crystal; space group; system; functional; CBM effective mass [m_e]
cubic CaF2; No. 225; +1% biaxial strain in the (111) plane; AM05; 0.55